Computed values

Task: estimate the HSE06 result for substitutional B on a threefold-coordinated Ge site with three Ge neighbors near the HfO2/Ge(001) interface (interface 2 (lower Ge(001) face in contact with HfO2), 0.6 Å into the Ge) (remark: one site in one model; not checked against measurements).
Answer: passivation reaction energy (negative if exothermic) exchanging atoms with α-rhombohedral B and Ge (Fermi level at mid-gap of Ge) 1.47 eV